Calculated properties

r2SCAN ΔSCF on r2SCAN+rVV10 geometries gives a surface Zn atom (bonded to 3 O, and to O of the adsorbate; 1.1 Å below the adsorbate-free surface's top heavy atom) beside the adsorbed product of the step O-ZnEt* + H2O → O-Zn(OH)* + C2H6 (earlier: ZnEt2 binds at O-H and loses Et as C2H6) on a-InGaZnO₄ functionalized with OH at 6.9 groups/nm² (surface coverage 0.86 nm⁻²) (remark: its lab check passed, but had no case like this; one small patch, and a learned potential made the glass; the surface is metastable, as it has a lower form; the product may have lower forms) a core-level Zn 2p3/2 binding-energy shift (relative to the substrate's own line) of 0.36 eV, an initial-state part of the Zn 2p3/2 shift (relative to the substrate's own line) of -0.09 eV and a final-state (screening) part of the Zn 2p3/2 shift (relative to the substrate's own line) of 0.45 eV. ωB97X-D3(BJ) gives gaseous HfFCl (name: chlorofluorohafnium) a zero-point energy of 0.068 eV. CCSD(T)//ωB97X-D3(BJ) gives the gas-phase dissociative ionization e⁻ + Zn(OiPr) → Zn⁺ + OiPr + 2 e⁻ (remark: not checked against measurements) a thermochemical threshold energy at 0 K of 10.82 eV. HSE06 on r2SCAN+rVV10 geometries predicts that Ti-doped monoclinic ZrO₂ (P21/c) with 3.12% of cation sites substituted (stress-free, Zr₃₁TiO₆₄ SQS supercell, one configuration) (remark: not checked against measurements) has an energy relative to the polar Pca21 phase of -63.1 meV per formula unit. GGA-PBEsol gives Ga-doped rutile TiO₂ with 2 Ga replacing Ti and 1 O vacancy per 8 formula units (lowest in energy of the configurations sampled, zero-stress P1 structure, undistorted rutile axes a ≤ b, monodomain at 0 K with strain held fixed) (remark: the same calculation in r2SCAN+rVV10 missed its lab check; functionals disagree on whether it's polar; the cell is polar, so this may be a frozen ferroelectric's response; undoped rutile TiO2 comes out much too soft) a mean static permittivity of 94.2, a static permittivity along a of 95.6, a static permittivity along b of 128 and a static permittivity along c of 59.2. r²SCAN gives an O vacancy with added 2 H near the interface of amorphous SiO2 on amorphous InGaZnO4 (model 2) (2.3 Å into the amorphous InGaZnO4 from interface 1) (remark: one site in one model; one charge is only metastable; the glass itself may hold the carrier; the same calculation in HSE06 missed its lab check) a transition level above valence band of amorphous InGaZnO4 (+2/+1) of 2.46 eV. HISS predicts that oxygen vacancy near the interface of (0001)-oriented Al₀.₂₅Ga₀.₇₅N with Al₂O₃ (interface 2 between Al₀.₂₅Ga₀.₇₅N (N face, (0001̄)) and amorphous Al₂O₃, 4.7 Å into the Al₂O₃, 3 Al nearest neighbours) (remark: one site in one model; shallow levels aren't counted; a lower structure may be missing) has a stable charge with the Fermi level at the VBM of Al0.25Ga0.75N of 2 e and a stable charge with the Fermi level at the CBM of Al0.25Ga0.75N of 0.00 e. LC-ωPBE-D3(BJ)/SMD//B3LYP-D4 gives the aqueous cleavage of the Si-N bond of Si(NH2)3-NHSi(NH2)3 (a cluster model of silicon nitride) by water (3 further explicit waters, in pure water, associative path) (remark: this method missed its lab check; ωB97M-V's Si-N barriers are far below those from measured etch rates) a Gibbs energy barrier at 25 °C (largest rise from the reactants or any minimum reached first) of 69.0 kJ/mol and a log10 of the Eyring rate per bond in s⁻¹ (25 °C, in pure water) of 0.7. HSE gives the complex formed by C incorporated on the O sublattice and the F interstitial in baddeleyite-type HfO₂ (charge 0, spin 1/2, on the O site with 3 Hf at a mean 2.08 Å, about C1 symmetry, nucleus: O with 4 Hf at 2.10 to 2.26 Å, 2.72 Å from the atom with the most spin) (remark: a lower, rearranged state exists) an isotropic ¹⁷O hyperfine coupling a of -16.6 MHz, an axial ¹⁷O hyperfine coupling b (A∥ = a + 2b) of -3.45 MHz, a quadrupole coupling eQVzz/h of ¹⁷O of -1.12 MHz, a field-gradient asymmetry η of 0.27, a net spin on the atom (in its Voronoi cell) of 0.026 electrons and a net s spin on the atom (in its PAW sphere) of 0.002 electrons. HSE06 at r2SCAN's lattice gives the complex formed by the H interstitial and the H interstitial in beta-Ga₂O₃ [C2/m] (charge 0, Cs symmetry, local vibrational mode: the highest of 4, mainly a stretch of H-H) (remark: the structure may be metastable in r2SCAN) a harmonic wavenumber of 4401 cm-1. r2SCAN+rVV10 predicts that Ti(OiPr)4 adsorbed on bare Ir(111) (undissociated, 0.63 molecules/nm²) (remark: this method missed its lab check) has an adsorption energy (negative if bound) of -2.69 eV. CCSD(T)//PBE0-D3(BJ) predicts that the gas-phase reaction TeHF → Te + HF (remark: not checked against measurements; the products need a change of spin) has an activation enthalpy at 298 K (one step) of 183.9 kJ/mol. PBEsol on HSE06 geometries gives Cu on a lattice site in diamond cubic Si [Fd3̄m] (charge +1, spin 1, about C3v symmetry, nucleus: Si with 4 Si at 2.35 to 2.39 Å, 3.87 Å from the atom with the most spin, mean of 3 alike) (remark: the ground state is unsure) a net spin on the atom (in its Voronoi cell) of 0.018 electrons. r2SCAN+rVV10 gives t-phase HfO₂ (P42/nmc) with 6.25% Pb (cation-site basis) and 3.12% compensating O vacancies (O-site basis) (stress-free, Hf₃₀Pb₂O₆₂ SQS supercell, one configuration) (remark: this method missed its lab check; the tetragonal cell is distorted, and is tetragonal only on average) a mean static permittivity (at fixed strain) of 27.0, a lowest principal static permittivity (at fixed strain) of 23.9, a middle principal static permittivity (at fixed strain) of 26.9 and a highest principal static permittivity (at fixed strain) of 30.3. harmonic transition-state theory on optB88-vdW//rev-vdW-DF2 predicts that H₂* + O* → OH* + H* on Mo(110) predosed to 10.7 O per nm² (lateral cell area: 1.12 nm²) (remark: the same calculation in rev-vdW-DF2 missed its lab check on clean surfaces' barriers; the layer has a lower arrangement that the search missed; the layer rearranges into a higher form than its reference, and a lower one may exist) has a log10 of the forward rate constant in s⁻¹ (200 °C, per site at unit coverages) of -1.3, a log10 of the forward rate constant in s⁻¹ (300 °C, per site at unit coverages) of 1.1 and a log10 of the forward rate constant in s⁻¹ (400 °C, per site at unit coverages) of 2.9. rev-vdW-DF2 gives the Ni_Si defect in the topmost plane of the Si-terminated (101̄2) surface of TaSi₂ (off-site relaxation of Ni) a height of Ni above the clean surface's top atoms of -1.12 Å, a displacement of Ni from the lattice site of 1.16 Å, a distance from Ni to the nearest Si of 2.15 Å, a distance from Ni to the nearest Ta of 2.52 Å, a Bader charge of Ni of -1.07 e and a largest displacement of a host atom of 0.39 Å. r²SCAN gives N trapped at a vacancy in Ru [P63/mmc] (N next to 3 Ru) a vibrational energy ħω of N in the fixed host (lowest of three modes) of 56 meV, a vibrational energy ħω of N in the fixed host (middle of three modes) of 56 meV and a vibrational energy ħω of N in the fixed host (highest of three modes) of 61 meV. HSE gives O vacancy near the amorphous Al₂O₃/amorphous InGaZnO₄ interface (6.4 Å from interface 1 in a-InGaZnO₄, coordinated by 2 In and 2 Zn) (remark: one site in one model; one charge is only metastable; the glass itself may hold the carrier; the defect moves or rebonds away from this site; not converged with the cell's size; a lower structure may be missing; this method missed its lab check) a transition level above valence band of amorphous InGaZnO4 (+2/+1) of 3.53 eV, a transition level below conduction band of amorphous InGaZnO4 (+2/+1) of -0.91 eV, a transition level above valence band of amorphous Al2O3 (+2/+1) of 3.08 eV, a transition level below conduction band of amorphous Al2O3 (+2/+1) of 2.36 eV, a transition level above valence band of amorphous InGaZnO4 (+2/0) of 2.97 eV and a transition level below conduction band of amorphous InGaZnO4 (+2/0) of -0.35 eV. ωB97M-V//ωB97X-D3(BJ) gives gaseous GeH2(NH3) (name: amminedihydridogermanium) (remark: not checked against measurements) a vertical ionization energy of 7.91 eV, an adiabatic ionization energy of 7.35 eV, an adiabatic electron affinity (the anion is in loosely held pieces) of 0.36 eV and an anion vertical detachment energy (the anion is in loosely held pieces) of 1.24 eV. rev-vdW-DF2 predicts that adsorbed CH₃CH₂C on the Si-terminated (011) facet of PtSi (axes chosen so that b < a < c) (remark: the surface itself rearranges) has a shortest bond from adsorbate C to surface Si of 1.86 Å, a shortest bond from adsorbate C to surface Pt of 2.42 Å, a longest C-C bond length within the adsorbate of 1.53 Å and a longest C-H bond length within the adsorbate of 1.11 Å. r2SCAN-D4//ωB97X-D3(BJ) predicts that the gas-phase dissociation GeH2Ph → GeHPh + H (remark: not checked against measurements) has a bond dissociation energy at 0 K of 2.44 eV. r²SCAN gives wurtzite GaN with In on 16.7% of the cation sites ((0001) film at +2% biaxial strain, one quasi-random Ga40In8N48 cell) (remark: not checked against measurements) a static permittivity perpendicular to c (at fixed strain) of 10.89 and a static permittivity along c (at fixed strain) of 11.60. GGA-PBEsol gives the band of the antisymmetric Si-O stretch of O bonded to two Si (one mode per cell) at the reacting site after the step O-SiH3* + H2O → O-SiH2(OH)* + H2 (earlier: SiH3(NiPr2) binds at O-H and loses NiPr2 as HNiPr2) on α-cristobalite SiO₂(101) slab bearing 4.9 single silanols (≡Si-OH) per square nanometer of surface (A_cell = 1.6 nm²) (remark: not checked against measurements; the product may have lower forms) an infrared intensity (per cell, field normal to the surface) of 270 km/mol. PBE0-D3(BJ) gives the gas-phase reaction Co(C2Me2)(CO)2(NO) → Co(C2Me2)(CO)(NO) + CO (C2Me2: 2-butyne) a Co-C distance to the leaving ligand in the reactant of 1.782 Å, a total Wiberg-Mayer bond order to the leaving ligand of 0.74, a relaxed force constant of the bond that breaks of 245 N/m, a Bader charge on the leaving ligand in the reactant of -0.18 e and an electronic dissociation energy to unrelaxed fragments of 174 kJ/mol. HSE06-D3(BJ)//r2SCAN+rVV10 predicts that the reaction [C2H3O2]* + Mo(NMe2)4 → NMe2* + [C2H3O2]Mo(NMe2)3 (Mo(NMe2)4 = tetrakis(dimethylamido)molybdenum) at a full inhibitor layer of acetic acid (bound by AcOH + NH2* → C2H3O2* + NH3; 4.3 per nm²), less one molecule per cell, on non-crystalline Si₃N₄ with 4.3 surface NH₂ and 4.3 surface NH per square nanometer (slab cell with a surface area of 1.16 nm²) (remark: not checked against measurements; its edge-sharing tetrahedra may be unusually reactive; one patch of a glass that a learned potential made; the slab has a lower form) has a reaction energy (from the separated reactants to the adsorbed products) of -1.20 eV and a reaction energy (from the separated reactants to the separated products) of -0.34 eV. harmonic transition-state theory on rev-vdW-DF2 gives the elementary step *W(CH₃C(CH₂)(CH₃)N)((CH₃)₃CN) → *W((CH₃)₃CN) + *CH₃C(CH₂)(CH₃)N over W(110) (remark: this method missed its lab check on barriers; a bond is so stretched that an adsorbate may be little more than its pieces; a ligand is bound by another atom than usual) a log10 of the backward rate constant in s⁻¹ (300 °C, per site at unit coverages) of 5.2. rev-vdW-DF2 on r2SCAN+rVV10 geometries predicts that one Ag atom on free-standing monolayer InSe with one Se vacancy in the upper face (remark: the same calculation in r2SCAN+rVV10 missed its lab check) has a binding energy (at its deepest site, against the free atom, positive if bound) of 1.71 eV, an energy relative to the free atom (at the transition state for passing through) of -0.47 eV, an energy relative to an adatom on the pristine sheet (at its deepest site) of -0.86 eV and an energy relative to an adatom on the pristine sheet (at the transition state for passing through) of 0.39 eV. r²SCAN predicts that Zn on Os's site at the I2 stacking fault on (0001) in Os [P63/mmc] has a Bader charge of Zn (on the site nearest the fault plane) of 0.47 e, a distance from Zn to its nearest atom (on the site nearest the fault plane) of 2.741 Å, a Bader charge of Zn (far from the fault) of 0.48 e, a distance from Zn to its nearest atom (far from the fault) of 2.703 Å and a relaxation volume (far from the fault) of 0.0 Å³. r²SCAN predicts that an isolated Ga atom dissolved in a-SiOC (9% C, no H) (energetically preferred site of each cell, arithmetic mean over cells) (remark: not checked against measurements; the glass is a bond-switching model; charge or spin leaves the guest in some cells; inside a band) has a transition level above valence band (+3/+2) of -0.11 eV. HSE06 ΔSCF on r2SCAN geometries gives an In atom (neighbours O at 2.02, 2.04, 2.08 and 2.14 Å; nearest metal In at 3.33 Å; 2.19 Å from the defect) at an O vacancy (charge +2; the missing O was bonded to 4 In; nearest metals In at 2.1 Å, In at 2.2 Å, In at 2.9 Å, In at 3.0 Å and In at 3.9 Å) in In₂O₃ (amorphous) (remark: not checked against measurements; a learned potential made the glass; without the cell's charged background, about 0.2 eV higher per unit of positive charge) a core-level In 3d binding-energy shift (relative to its element's mean in the defect-free film) of 0.42 eV. ωB97M-V/SMD//B3LYP-D4 predicts that HF-mediated Ge–O bond scission in the GeO₂ model cluster Ge(OGeH₃)(OH)₂-OGeH₃ in water (3 extra explicit H2O, [etchant] = 1 M, associative pathway) (remark: this method missed its lab check) has an electronic energy of the reactant complex relative to the separated reactants of -41.1 kJ/mol, an electronic energy of the first transition state relative to the separated reactants (Ge-F forms and 2 H transfers) of -24.9 kJ/mol, an electronic energy of the first intermediate relative to the separated reactants (adduct) of -47.4 kJ/mol, an electronic energy of the second transition state relative to the separated reactants (H transfer) of -42.1 kJ/mol, an electronic energy of the second intermediate relative to the separated reactants (adduct) of -61.5 kJ/mol and an electronic energy of the third transition state relative to the separated reactants (Ge-O breaks) of -38.8 kJ/mol. PW6B95-D3(BJ)//ωB97X-D3(BJ) gives an intermediate in the gas-phase formation of NiHI(PF₃)₃ from Ni(PF₃)₃ and HI via oxidative addition (singlet, with both the reactant and the product bonds) (remark: not checked against measurements) an enthalpy at 298 K relative to the separated reactants of -54.0 kJ/mol.